Ge at the coincidence interface of Ru(0001) with Al-terminated α-Al2O3(0001) (lowest-energy site, one solute atom per 0.76 nm², 3:1 surface unit cell match, twist angle 30°, Al2O3 strain -1.6% and -1.6%) was studied in r2SCAN (remark: an idealized interface, with no sites tried inside the Al2O3), where its shortest Ge-Ru distance from the solute equals 2.55 Å, its shortest Ge-O distance from the solute equals 2.58 Å, its shortest Ge-Al distance from the solute equals 2.66 Å and its Voronoi volume of the Ge solute equals 13.8 Å³.